Calculated properties

Task: estimate the MACE-MPA-0 (machine-learned potential) result for the (001) surface of monoclinic RhAs2 (rhodium diarsenide) (space group #14) (8.4 Å film) (remark: doubtful).
Answer: surface formation energy 0.9 J m-2

Q: What does DFT (LDA) give for a tetragonal FeSb2O6(100) slab (space group #136) (9.4 Å film) (remark: doubtful: it includes the strain energy of another functional's geometry)?
A: The surface formation energy is 1.3 J m-2.

Task: estimate the HSE12s result for a rhombohedral Ta2Mo5(10-11) slab (space group #166) (7.6 Å film) (remark: doubtful: it includes the strain energy of another functional's geometry).
Answer: surface formation energy 3.7 J m-2

Q: What does optB88-vdW give for an orthorhombic TlPS3(110) slab (space group #71) (10.2 Å film) (remark: doubtful: it includes the strain energy of another functional's geometry)?
A: The surface formation energy is 0.2 J m-2.

Q: What does DFT-r2SCAN give for the (100) surface of HfNb4N5 (space group I4/m) (10.5 Å film)?
A: The surface formation energy is 1.9 J m-2.

Q: What does HISS give for an orthorhombic Nb8Fe(010) slab (space group #69) (14.5 Å film) (remark: doubtful: it includes the strain energy of another functional's geometry)?
A: The surface formation energy is 2.6 J m-2.

Q: What does DFT-PBEsol give for the (010) surface of Mg5CdS6 (space group C2/m) (5.5 Å film)?
A: The surface formation energy is 1.1 J m-2.

Task: estimate the optB88-vdW result for a monoclinic Pt5Cu(110) slab (space group #12) (10.7 Å film) (remark: doubtful: it includes the strain energy of another functional's geometry).
Answer: surface formation energy 2.0 J m-2